Calculated properties

With r²SCAN, we obtain for a neutral In vacancy (site 2 of 5) in Ag3In5Sn in Cm (27-atom cell) a mean radial shift ⟨Δr⟩ of the defect's first neighbours (negative if inward) of -0.090 Å and a maximum host-atom displacement of 0.404 Å.